First-principles data

SevenNet-0 (machine-learned potential) run on MgHg2S3 [Cmc21] finished: energy of formation = -0.54 eV/atom
r2SCAN meta-GGA run on HfMoCr4 [F-43m], neutral Mo vacancy, 24-atom cell finished: density of states within about 0.4 eV of the Fermi level = 0.852 states/eV per atom